Compound	Space group	Case	Method	Remark	Work function [eV]
TaCu2Al intermetallic	P4/mmm	(1 1 0) surface, t_film = 8.1 Å	optB88-vdW	-	4.31
Sc4ZrRh5 intermetallic	P4/mmm	(1 0 1) surface, t_film = 12.4 Å	HSE03	-	3.42
UPt2Sn intermetallic	P63/mmc	(11-20) surface, t_film = 6.2 Å	GGA-PBEsol	-	3.97
Ag3CuAl2 intermetallic	P4mm	(1 1 0) surface, t_film = 8.6 Å	HSEsol	-	4.41
CaLaInGa intermetallic	F-43m	(1 1 0) surface, t_film = 8.0 Å	vdW-DF	doubtful: the cell's symmetry or starting geometry may have kept it from a lower structure	2.94
Ca2NiCuSn4	Amm2	(010) surface, 6.5 Å film	r2SCAN meta-GGA	-	3.77
Nb3WMo2	-	(001) film, about 14 Å thick ({110} on the underlying cubic axes), with Co for the outermost Mo	GGA-PBEsol	-	4.41
MnIr5 intermetallic	-	(010)-oriented film, thickness: approx. 11 Å	vdW-DF-cx	-	4.93
Ca8Ga2Si (calcium gallium silicide)	C2/m	(1 1 0) surface, t_film = 9.9 Å	HSE06 hybrid DFT	-	2.84
CN (0 1 0)	Pnnm	t_film = 13.2 Å	DFT-LDA	doubtful	4.68
HfNbSn2S8 (hafnium niobium tin sulfide)	-	neutral S vacancy (VS) (site 5 of 8) in a sheet, 36-site supercell	GGA-PBEsol	-	5.51
Pd2PtTe3Se3 (11-20)	P3m1	t_film = 7.8 Å	WC	-	4.86
BaIn2Ir4Sn4	I-42m	(100) surface, 10.6 Å film	GGA-PBEsol	-	4.29
Au2InSn intermetallic	-	(11-20)-oriented film, ~8 Å thick, indexed on the ordered crystal's axes, outermost In replaced by Ag	HSE03	-	4.45
TaMoSe4 (tantalum molybdenum selenide)	Pm	2D sheet, 3 ML	HSE06+D3(BJ)	-	5.71
Mg6RhBi2 intermetallic	P-62m	(10-10) surface, t_film = 21.1 Å	GGA-PBEsol	-	3.74
SrNi2Ga2 intermetallic	Fddd	(0 0 1) surface, t_film = 9.4 Å	r2SCAN meta-GGA	-	3.50
Ca3YZr2N6 (calcium yttrium zirconium nitride)	C2/m	(0 1 0) surface, t_film = 15.1 Å	HSE06 hybrid DFT	-	4.06
fully lithiated graphite (LiC6)	-	(10-10) surface, t_film = 7.5 Å	DFT-LDA	-	5.75
Y2Rh2Zn intermetallic	C2/c	(1 0 0) surface, t_film = 9.5 Å	GGA-PBEsol	-	3.33
InGaSeTe	P3m1	sheet, 3 layers	rVV10	doubtful	5.48
Be2Hf	P6/mmm	(11-20) surface, 3.8 Å film	HSE06 hybrid DFT	-	4.24
Sc3Pt2Ga3	P-62m	(10-10) surface, 18.3 Å film	r2SCAN+SOC	-	3.69
RhAsTe (0 0 1)	P213	t_film = 9.2 Å	DFT-LDA	-	5.03